Within DFT (r2SCAN), LaSnO (space group R-3m) (temperature: 300) is found to have a lattice thermal conductivity along the most conductive direction at 300 K (BTE, r2SCAN) of 3.86 W m-1 K-1, an isotopically pure average lattice thermal conductivity at 300 K (r2SCAN, BTE) of 3.59 W m-1 K-1, a Γ_4ph/Γ_total of heat-carrying phonons at 300 K (r2SCAN, BTE) of 7.1 %, a cutoff MFP giving half of the total lattice thermal conductivity at 300 K by the BTE with the r2SCAN meta-GGA of 29.0 nm, an a-axis lattice thermal conductivity at 300 K (r2SCAN, phonon BTE) of 3.42 W m-1 K-1 and a lattice thermal conductivity along the b axis at 300 K (BTE, r2SCAN) of 3.42 W m-1 K-1.